- reaction MoCp(CO)2(NO)* + O* → Mo(cyclo[CCHCHCHCH])(CO)2(NO)* + OH* on Mo(110): harmonic transition-state theory on RPBE//rev-vdW-DF2 (remark: a ligand is bound by another atom than usual; a much lower path may exist; further bonds break past the saddle) log10 of the reverse rate coefficient in s⁻¹ per surface site at 300 °C, for unit coverages of the reacting species 3.2
- reaction Al(CH3CH(CH2)CH3)2* + TiCpCl3* → Al(CH3CH(CH2)CH3)2Cl* + TiCpCl2* on Al-terminated Al3Ti(110): harmonic transition-state theory on optB88-vdW//rev-vdW-DF2 (remark: the same calculation in rev-vdW-DF2 missed its lab check on barriers; the program warned about an electronic state) log10 of the reverse rate coefficient in s⁻¹ per surface site at 300 °C, for unit coverages of the reacting species 6.4
- dissociation of adsorbed CH3CH(CH3)OH into adsorbed CH3C(CH3)OH and H on Cu(111): harmonic transition-state theory on RPBE//rev-vdW-DF2 (remark: the saddle is mainly another motion than the bond's breaking) log10 of the reverse rate coefficient in s⁻¹ per surface site at 300 °C, for unit coverages of the reacting species 13.1, log10 of the reactive uptake coefficient per gas-surface collision at T = 300 °C -16.4
- the reaction HCOOH* + Cl* → HCOO* + HCl* on Ir(111): harmonic transition-state theory on RPBE//rev-vdW-DF2 (remark: a lower minimum than the products' lies just after the saddle) log10 of the reverse rate coefficient in s⁻¹ per surface site at 300 °C, for unit coverages of the reacting species 12.5
- reaction Ti(cyclo[CCHCHCHCH])Cl3* → TiCl3* + cyclo[CCHCHCHCH]* on Si-terminated C54-TiSi2(111): harmonic transition-state theory on optB88-vdW//rev-vdW-DF2 (remark: the same calculation in rev-vdW-DF2 missed its lab check on barriers; the surface itself rearranges) log10 of the reverse rate coefficient in s⁻¹ per surface site at 300 °C, for unit coverages of the reacting species 6.2
- MoOI4* → MoOI3* + I* on the Si-terminated tetragonal MoSi2(112) surface: harmonic transition-state theory on RPBE//rev-vdW-DF2 log10 of the reverse rate coefficient in s⁻¹ per surface site at 300 °C, for unit coverages of the reacting species 0.0, log10 of the reactive uptake coefficient per gas-surface collision at T = 300 °C 0.0
- reaction WBr5* + H* → WBr4* + HBr* on Si-terminated tetragonal WSi2(112): harmonic transition-state theory on RPBE//rev-vdW-DF2 (remark: the surface itself rearranges) log10 of the reverse rate coefficient in s⁻¹ per surface site at 300 °C, for unit coverages of the reacting species 5.6
- the reaction SiCl3I* → SiCl2I* + Cl* on Si-terminated Mo3Si(110): harmonic transition-state theory on r2SCAN+rVV10//rev-vdW-DF2 (remark: the same calculation in rev-vdW-DF2 missed its lab check on barriers; DFT didn't follow the whole path) log10 of the reverse rate coefficient in s⁻¹ per surface site at 300 °C, for unit coverages of the reacting species 0.2, log10 of the reactive uptake coefficient per gas-surface collision at T = 300 °C -0.2